Computed values

C$_{18}$H$_{17}$F$_3$N$_2$ [P-1, no. 2] by r²SCAN+rVV10 -> effective mass m$_n$* for electrons 11° away from [011] 32 m₀
Pb3GaCl7 [C2/m] by r²SCAN+rVV10 -> electron effective mass along a direction 2° from the reciprocal axis c* 0.75 m₀, electron effective mass m$_e$* along the b direction 1.5 m₀, effective mass of electrons at an angle of 2° to the crystallographic a axis 2.0 m₀
Y$_2$I$_3$ [C2/m, no. 12] by r²SCAN+rVV10 -> electron effective mass m$_e$* along the b direction 0.81 m₀, electron m* at 5° relative to the c axis 1.4 m₀, effective mass of electrons at an angle of 5° to the normal of the (100) plane 2.2 m₀
BaAg$_2$SiSe$_3$S [Cm, no. 8] by r²SCAN+rVV10 -> effective mass of electrons at an angle of 6° to the crystallographic a axis 0.30 m₀, effective electron mass m*$_e$ (⊥ to that direction) 0.18 m₀
C$_{14}$H$_{20}$N$_2$O$_{10}$ [P-1, no. 2] by r²SCAN+rVV10 -> effective mass of electrons at an angle of 2° to the crystallographic a axis 3.0 m₀
Li$_7$NbO$_6$ [R3, no. 146] by DFT-r2SCAN -> conduction-band effective mass parallel to the ab plane 3.6 m₀, conduction-band effective mass along c 10 m₀
MnSe [P63mc] by DFT-r2SCAN -> conduction-band effective mass parallel to the ab plane 2.0 m₀, conduction-band effective mass along c 2.1 m₀
CsNaCeO3 [P21/m] by DFT-r2SCAN -> electron effective mass m$_e$* along the b direction 18 m₀